DFT results

formula	symmetry	system	experimental value	theory	theoretical energy gap [eV]
ferroelectric LiNbO<sub>3</sub>	-	-	band gap 4.0 eV (trigonal)	HSE06@PBE	5.5
Sb4SeSTe4	Pm	-	-	r²SCAN+rVV10	0.4
ordered Si<sub>0.5</sub>Sn<sub>0.5</sub>	P6<sub>3</sub>mc	(10-10) face, 3.7 Å layer with hydrogen surface passivation	-	DFT-PBE	1.5
Cd3S2Se	I-4m2	-	-	DFT-HSE06	1.8